formula  symmetry  system  method  result
TaNb2VC4  P3m1, trigonal  -  BEEF-vdW  average volume per atom 12 Å³/atom
NaBO2  C2/c  on the lattice of AgBO2  PBEsol0  calculated lowest direct band-gap energy E_dir 6.319 eV